compound, case, method, remark, result
Bi3SbSe2Te4, freestanding sheet, PBE, -, computed largest energy gap near the Fermi level 0.927 eV; computed E_LUMO − E_HOMO 0.927 eV
α-LiAlO2, "V_Li^{×}, 28-atom cell, chemical potentials of the pure elements", PBE, doubtful: it includes the strain energy of another functional's geometry, defect formation enthalpy ΔH_f 4.99 eV